ScMo2N3 (P63/mmc), (10-12) surface by DFT (r2SCAN) → surface energy 1.36 J/m2
Ti2NbTc (Fm-3m), (110) surface by DFT (r2SCAN) → surface energy 2.07 J/m2
Cs₂NiAs₂(001) surface (Pmma, #51), non-spin-polarized by DFT (r2SCAN) → surface energy 0.09 J/m2
PbMn2F6 (Pmn21), (110) surface by r2SCAN+U → surface energy 0.43 J/m2
CdTeO₂F₂(110) surface (I4₁md, #109) by DFT (r2SCAN) (remark: perhaps lowered by a distortion) → surface energy 0.38 J/m2
β-cristobalite silica(100) surface (I4̄2d, #122), another termination by DFT (r2SCAN) (remark: may be polar) → surface energy 3.25 J/m2; vs experiment: SiO2 (amorphous): mean surface energy 0.259 J/m² (296 K, surface in air, HF solution calorimetry)
Fe₂AlB₂(041) surface (Pbam, #55) by DFT (r2SCAN) → surface energy 2.34 J/m2
CrTiNb8O7 (P4/mmm), (100) surface, no spin by DFT (PBEsol) → surface energy 1.88 J/m2
strontium gehlenite (Sr₂Al₂SiO₇), (101) surface by DFT (r2SCAN) → surface energy 1.10 J/m2
Mn₂Cu₃Ga(0001) surface (R3̄m, #166) by DFT (r2SCAN) → surface energy 1.74 J/m2
InSbSe (Pm), (101) surface by r2SCAN+rVV10 (remark: may be polar) → surface energy 0.42 J/m2
KTiS₂(112̄3) surface (R3̄m, #166) by DFT (r2SCAN) → surface energy 0.32 J/m2